Calculations on the pyrochlore La2Sn2O7(100)/B1 CdO(100) interface with r2SCAN+rVV10 with HSE06 band edges yield a valence band offset (La2Sn2O7 relative to CdO) of 0.321 eV and a conduction band offset (La2Sn2O7 relative to CdO) of 3.88 eV.
With r2SCAN+rVV10 with HSE06 band edges, we obtain for the cubic BaZrO3(100)/B3 BeTe(110) interface a valence band offset (BaZrO3 relative to BeTe) of -0.703 eV and a conduction band offset (BaZrO3 relative to BeTe) of 1.59 eV.
Calculations on the TiO2(101) [P42/mnm]/rhombohedral MgB9N(0001) interface with r2SCAN+rVV10 with HSE06 band edges yield a valence band offset (TiO2 relative to MgB9N) of -1.75 eV and a conduction band offset (TiO2 relative to MgB9N) of -0.734 eV.
Calculations on the B1 MgO(100)/tetragonal Ba2ZrO4(001) interface with r2SCAN+rVV10 with HSE06 band edges yield a valence band offset (MgO relative to Ba2ZrO4) of 0.123 eV and a conduction band offset (MgO relative to Ba2ZrO4) of 2.21 eV.
Calculations on the trigonal Mg3Sb2(0001)/high-temperature hexagonal BaAl2O4(0001) interface with r2SCAN+rVV10 with HSE06 band edges yield a valence band offset (Mg3Sb2 relative to BaAl2O4) of 5.03 eV and a conduction band offset (Mg3Sb2 relative to BaAl2O4) of -0.0901 eV.
With r2SCAN+rVV10 with HSE06 band edges, we obtain for Pnma MoO3(100) on F-43m CdTe(110) a valence band offset (MoO3 relative to CdTe) of -3.24 eV and a conduction band offset (MoO3 relative to CdTe) of -1.33 eV.
With r2SCAN+rVV10 with HSE06 band edges, we obtain for the cubic InSb(110)/trigonal La2O2S(01-11) interface a valence band offset (InSb relative to La2O2S) of 2.18 eV and a conduction band offset (InSb relative to La2O2S) of -1.81 eV.
Calculations on Fm-3m Xe(100) on P-62m CaAgP(10-10) with r2SCAN+rVV10 with HSE06 band edges yield a valence band offset (Xe relative to CaAgP) of -5.89 eV and a conduction band offset (Xe relative to CaAgP) of 0.933 eV.